bare Ir(111), ordered monolayer of the amine C4H11N (R-NH2 → RNH2*, R = butyl), 4.49 molecules per nm², 2 per cell; BEEF-vdW on rev-vdW-DF2 geometries (remark: not checked against measurements); substrate work function before coating 5.72 eV
bare Al(111), ordered monolayer of the alkyne C6H10 (R-C≡CH → RCC* + ½ H2, R = butyl), 4.15 molecules per nm², 2 per cell; optB88-vdW on rev-vdW-DF2 geometries (remark: not checked against measurements; noisy by about 0.05 eV); substrate work function before coating 4.22 eV
unmodified gold (111), ordered monolayer of the phosphonic acid C6H7O3P (R-PO(OH)2 → RPO3* + H2, R = phenyl), 2-molecule cell, 4.58 molecules/nm²; optB88-vdW on rev-vdW-DF2 geometries (remark: not checked against measurements; noisy by about 0.05 eV; without the herringbone reconstruction); substrate work function before coating 5.50 eV
unmodified copper (110), ordered monolayer of the thiol C12H26S (R-SH → RS* + ½ H2, R = dodecyl), 1-molecule cell, 3.72 molecules/nm²; rev-vdW-DF2 (remark: not checked against measurements); substrate work function before coating 4.73 eV
uncoated beta-Mo2N(001), ordered monolayer of the phosphonic acid C4H11O3P (R-PO(OH)2 → RPO3H* + ½ H2, R = butyl), 2-molecule cell, 3.69 molecules/nm²; r²SCAN+rVV10 on rev-vdW-DF2 geometries (remark: not checked against measurements; r2SCAN+rVV10's magnetism here may be an artefact); substrate work function before coating 3.80 eV
unmodified platinum (111), ordered monolayer of the phosphonic acid C11H23O3P (R-PO(OH)2 → RPO3H* + ½ H2, R = undec-10-enyl), 1-molecule cell, 5 molecules/nm²; r²SCAN+rVV10 on rev-vdW-DF2 geometries (remark: not checked against measurements); substrate work function before coating 5.84 eV
unmodified RuAl (110) surface, ordered monolayer of the carboxylic acid C7H5F9O2 (R-COOH → RCOO* + ½ H2, R = 1H,1H,2H,2H-perfluorohexyl), 2-molecule cell, 3.19 molecules/nm²; optB88-vdW on rev-vdW-DF2 geometries (remark: not checked against measurements; r2SCAN+rVV10's magnetism here may be an artefact; noisy by about 0.05 eV); substrate work function before coating 4.92 eV